Computed values

crystal & symmetry & system & method & remark & result \\
\hline
amorphous SiBCN with 8% H (modelled as Si28B24N54C8H10) & - & reaction B-N + NH3 → B-NH2 + H-N of one molecule with one B-N bond, at one 1.58 Å bond picked as typical, with the attacked B bonded to 3 N, and the leaving N to 3 B and 1 Si at angles of 103°, 106° and 136° to the bond & r2SCAN on r2SCAN+rVV10 geometries & not checked against measurements; the glass is a bond-switching model; other bonds change too; this glass's gap and easiest reactions may be those of defects & ΔE(free molecule + empty glass → pre-reaction complex) -0.01 eV \\
homogeneous gas reaction GeCl$_4$ + SiCl$_2$ → GeCl$_3$SiCl$_3$ (bond insertion) & - & - & PBE0-D3(BJ)//ωB97X-D3(BJ) & the same calculation in ωB97M-V missed its lab check on activation energies & ΔH‡(298 K) relative to separated reactants on the singlet surface 15.0 kJ mol⁻¹ \\
elemental silicon (Si) & - & complex of substitutional Se and substitutional Sb, μ$_{tot}$(q = +1) = 0 μB, μ$_{tot}$(q = 0) = 1 μB & r2SCAN + one-dimensional multiphonon theory with HSE06 coupling & it has rearranged away from the named sites; depends on the cell's size; from an extrapolated curve; such values missed their lab check badly, and real capture can be far faster & electron capture cross-section σ$_n$ at room temperature via direct multiphonon emission, defect charge q = +1 before capture 3.6e-14 cm² \\
atomic O adlayer on Ru(10$\bar{1}$5) & - & supercell area of 1.35 nm² & rev-vdW-DF2 & - & average formation energy per adsorbate at a coverage of 0.7 nm⁻², relative to gas-phase O$_2$ -3.20 eV; average formation energy per adsorbate at a coverage of 3.0 nm⁻², relative to gas-phase O$_2$ -3.11 eV; average formation energy per adsorbate at a coverage of 5.9 nm⁻², relative to gas-phase O$_2$ -2.79 eV; average formation energy per adsorbate at a coverage of 8.9 nm⁻², relative to gas-phase O$_2$ -2.59 eV; average formation energy per adsorbate at a coverage of 11.8 nm⁻², relative to gas-phase O$_2$ -2.42 eV; average formation energy per adsorbate at a coverage of 13.3 nm⁻², relative to gas-phase O$_2$ -2.32 eV \\
surface reaction Al(CH$_3$CH(CH$_2$)CH$_3$)F(ads) → AlF(ads) + CH$_3$CH(CH$_2$)CH$_3$(ads) on IrAl(110) with Al/Ir termination & - & - & RPBE//rev-vdW-DF2 & this method puts whole depositions too far uphill & reaction energy for separately adsorbed reactants and products 0.06 eV \\
gaseous InHCl2 & - & name: dichlorohydridoindium & PBE0-D3(BJ)//ωB97X-D3(BJ) & not checked against measurements & vertical ionization potential 10.96 eV; adiabatic ionisation potential (AIP) 10.35 eV; vertical first electron affinity 0.49 eV; adiabatic electron affinity 1.73 eV; vertical photodetachment energy of the anion 2.74 eV \\
the gas-phase dissociative ionization e⁻ + BH2(tBu) → BH2 + tBu⁺ + 2 e⁻ & - & - & PBE0-D3(BJ)//ωB97X-D3(BJ) & not checked against measurements & thermochemical reaction threshold ΔE(0 K) 10.63 eV \\
o-hafnium(IV) oxide & Pca2$_1$ & oxygen divacancy, ground-state structure at each charge state q & HSE06 hybrid DFT & the pair may not be bound; its two charges lie on unlike sites or axes; not checked against measurements & (+4/+2) CTL above the VBM 3.69 eV \\